A Cl atom (in Cl5W; bonded to W; Cl-W 2.26 Å; one of 2 alike) of reacted WCl6 (split into Cl5W (on Hf and O) and Cl (on Hf)) on clean (-111)-oriented monoclinic HfO2 surface (adsorbed at a surface density of 0.76 × 10¹⁴ per cm²) was studied in PBEsol ΔSCF on r2SCAN+rVV10 geometries (remark: its lab check passed, but had no case like this; other products may be lower; less sure, as electrons probably drifted into a level that the hole pulls down), where its Cl 2p3/2 BE (vs. E_vac of the adsorbate-free surface, one-point calibration to experiment) equals 204.52 eV.